Simulation summary

Calculations on a (010)-oriented surface of GeSi₅ (space group P2/c) (d_slab = 10.9 Å, hydrogen termination) with HISS (remark: doubtful: the cell's symmetry or starting geometry may have kept it from a lower structure) yield an electron affinity (EA) of 3.49 eV.